DFT results

Al7PSb6 [I-4m2], neutral antisite P on the Al sublattice (site 1 of 4), cell size N_atoms = 28; DD-r²SCANH; calculated width of the largest electronic gap close to EF: 0.253 eV; calculated energy of the lowest unoccupied state relative to the highest occupied state: 0.000 eV
(11-20)-oriented N2SSbTi4 surface [P-6m2], 4.8 Å slab; r2SCAN meta-GGA; average nearest-neighbour interatomic distance: 2.166 angstrom; film thickness measured between the outermost atomic centers: 4.171 angstrom; shortest interatomic distance: 1.966 angstrom
RuTi2W [P4/mmm]; WC; density of states within about 0.2 eV of the Fermi energy: 0.778 states/eV per atom; average vF: 5.011 10⁵ m/s
Ge2N8Si3Zr [Cc], neutral antisite Si on the Ge sublattice (site 1 of 2), 28-atom supercell, referenced to the pure elements; r²SCAN+D3(BJ)-ATM; formation energy E_f: -2.3 eV
CaRh2Al2 [P4/mbm], (100) surface, 7.4 Å film; HSE06 hybrid DFT; density of states within about 0.2 eV of the Fermi energy: 0.310 states/eV per atom
HNaS [R3m], Sb substitutional on S, 1-in-12 replacement; PET-OMat-S (machine-learned potential); energy of substitution: 3.1 eV
(1 1 0)-oriented FeMnSnTa surface [F-43m], 10.7 Å slab; DFT (PBEsol); magnetic moment: 0.4 Bohr magnetons per atom
Al4As2B5GaP8 [Cm]; DFT (PBEsol) (remark: doubtful: it relaxed to a cell whose proportions differ from the given one's by over 8%); density of states within about 0.4 eV of the Fermi energy: 0.093 states/eV per atom; mixing energy relative to Al2Ga3P4As and Al2B3P4As in the R3m structure: 54.62 meV per atom
CaGa2La2Ni4 [C2/m], Co substitutional on Ni (4-fold site), 1-in-12 replacement; r2SCAN meta-GGA; lattice constant a: 10.26 angstrom; b: 4.151 angstrom; lattice parameter c: 8.240 angstrom; mean dopant–neighbour distance over the 4 closest atoms: 2.583 angstrom; volume change per atom: -0.167 %
HfRuRhIn [F-43m], Al substituting for In, 1 in 8; r²SCAN+SOC; density of states within about 0.4 eV of the Fermi energy: 0.169 states/eV per atom
(1 1 0)-oriented AuNb5Pd4 surface [P4/mmm], 3.9 Å slab; r²SCAN+SOC; density of states within about 0.2 eV of the Fermi energy: 1.086 states/eV per atom
Hf3Ir2Mn [P4/mmm]; PET-OMat-S (machine-learned potential); Voigt–Reuss–Hill shear modulus: 53.69 GPa; modulus of elasticity (Hill average): 146.9 GPa; elastic tensor component C11: 219.7 GPa; elastic tensor component C12: 188.2 GPa; elastic tensor component C13: 137.1 GPa; elastic tensor component C33: 306.1 GPa
Ru3Ir [Pmmn], (100) surface, 6.4 Å film; r2SCAN meta-GGA; E_surf: 2.8 J m-2
(0 0 1)-oriented ClLi surface [P42/mnm], 11.8 Å slab; HSE06 hybrid DFT; E_surf: 0.2 J m-2
ordered Hf0.6Zr0.4S0.8Se1.2 [Cm]; r²SCAN+D3(BJ); E_f: -1.7 eV/atom
CdPbSe2 [P63mc]; rSCAN (remark: doubtful: it includes the strain energy of another functional's geometry); E_f: -0.6 eV/atom